DFT results

| Compound | Space group | Case | Functional | Remark | Result |
|---|---|---|---|---|---|
| wurtzite gallium nitride | - | N_Ga, total magnetic moment 1 μB for q = -1 and 2 μB for q = -2 | DFT-r2SCAN | the spin is unsure; from an extrapolated curve; such barriers missed their lab check, and real ones can be far lower | hole capture barrier Eb (classical, CCD, initial charge state q = -2) 2.13 eV |
| m-hafnium oxide | - | Coᵢ, spin magnetic moments of 2 and 1 μB in charge states +1 and 0, respectively, metastable in charge state 0 | DD-r2SCAN | a lower electronic state was found; the carrier changes its orbital on the way; from an extrapolated curve; such barriers missed their lab check, and real ones can be far lower | classical activation energy for electron capture at charge +1, from the CC diagram 0.00 eV |
| diamond-cubic germanium | No. 227 | Hᵢ-C_Ge, spin magnetic moments of 1 and 0 μB in charge states 0 and -1, respectively, metastable in charge state -1 | HISS | from an extrapolated curve; such barriers missed their lab check, and real ones can be far lower | hole capture barrier Eb (classical, CCD, initial charge state q = -1) 0.24 eV |
| diamond cubic Si | Fd-3m | Zn on Si's site next to a vacancy of Si, net spin 0 μB at charge 0 and 1 μB at charge -1 | DD-r2SCAN | it has rearranged away from the named sites; from an extrapolated curve; such barriers missed their lab check, and real ones can be far lower | classical activation energy for electron capture at charge 0, from the CC diagram 1.35 eV |
| low quartz (silica) | - | V_O-Sn_Si, total magnetic moment 1 μB for q = +1 and 0 μB for q = 0 | HISS | one charge is never the lowest (negative U); one vibration describes it poorly; such barriers missed their lab check, and real ones can be far lower | hole capture barrier Eb (classical, CCD, initial charge state q = 0) 0.01 eV; Marcus barrier height for hole trapping at the defect with charge 0 0.00 eV |
| α-alumina | No. 167 | P_Al, total magnetic moment 0 μB for q = +2 and 1 μB for q = +1 | DFT-HSE06 | one charge is never the lowest (negative U); such barriers missed their lab check, and real ones can be far lower | hole capture barrier Eb (classical, CCD, initial charge state q = +1) 0.98 eV |
| cubic indium oxide | - | Bi_In, In site surrounded by 6 O atoms averaging 2.19 Å away, m_tot(q = +2) = 0 μB, m_tot(q = +1) = 1 μB, q = +2 not in its ground-state configuration | DFT-HSE06 | the host also self-traps holes; such barriers missed their lab check, and real ones can be far lower | hole capture barrier Eb (classical, CCD, initial charge state q = +1) 0.15 eV |
| β-Si3N4 | P63/m | vacancy of N, on the N site with 3 Si neighbours at a mean 1.73 Å, net spin 0 μB at charge +1 and 1 μB at charge 0 | DFT-r2SCAN | the carrier changes its orbital on the way; from an extrapolated curve; such barriers missed their lab check, and real ones can be far lower | classical activation energy for electron capture at charge +1, from the CC diagram 0.61 eV |
| baddeleyite (zirconia) | - | Os_Zr, total magnetic moment 3 μB for q = +1 and 2 μB for q = 0 | DD-r2SCAN | from an extrapolated curve; such barriers missed their lab check, and real ones can be far lower | classical activation energy for electron capture at charge +1, from the CC diagram 1.27 eV |
| beta-gallium oxide | - | Te_O, O site surrounded by 4 Ga atoms averaging 2.01 Å away, m_tot(q = +6) = 0 μB, m_tot(q = +5) = 1 μB, q = +5 not in its ground-state configuration | DD-r2SCAN | it has rearranged away from the named sites; the same atoms are lower as another defect; one charge is never the lowest (negative U); an unsure charge correction; one vibration describes it poorly; the host also self-traps holes; such barriers missed their lab check, and real ones can be far lower | hole capture barrier Eb (classical, CCD, initial charge state q = +5) 0.10 eV |
| 2H-aluminum nitride | - | Ca_Al, total magnetic moment 1 μB for q = 0 and 0 μB for q = -1 | DFT-r2SCAN | from an extrapolated curve; such barriers missed their lab check, and real ones can be far lower | hole capture barrier Eb (classical, CCD, initial charge state q = -1) 0.04 eV |
| 4H-silicon carbide | - | V_C-V_C, C_h–C_k site pair, M(q = +3) = 1 μ_B, M(q = +2) = 0 μ_B | HISS | the pair isn't bound at some charges; one vibration describes it poorly; such barriers missed their lab check, and real ones can be far lower | hole capture barrier Eb (classical, CCD, initial charge state q = +2) 0.00 eV; Marcus barrier height for hole trapping at the defect with charge +2 0.00 eV |
| zinc-blende Si₀.₅Ge₀.₅ | - | Mn_Si, chemically ordered alloy, total spin moment of 2 μ_B in the +1 charge state and 3 μ_B in the 0 charge state | DFT-HSE06 | may be a broken-symmetry spin state; the carrier changes its orbital on the way; such barriers missed their lab check, and real ones can be far lower | hole capture barrier Eb (classical, CCD, initial charge state q = 0) 0.00 eV; Marcus barrier height for hole trapping at the defect with charge 0 0.00 eV |
| zinc-blende gallium arsenide | No. 216 | Mn_Ga, total magnetic moment 4 μB for q = 0 and 5 μB for q = -1 | DFT-r2SCAN | depends on the cell's size; from an extrapolated curve; such barriers missed their lab check, and real ones can be far lower | hole capture barrier Eb (classical, CCD, initial charge state q = -1) 0.08 eV |
| HfZrO4 | Pc | Cu on Hf's site, net spin 1 μB at charge -2 and 0 μB at charge -3 | HISS | such barriers missed their lab check, and real ones can be far lower | classical activation energy for electron capture at charge -2, from the CC diagram 0.13 eV; Marcus barrier for electron capture in charge state -2 0.11 eV |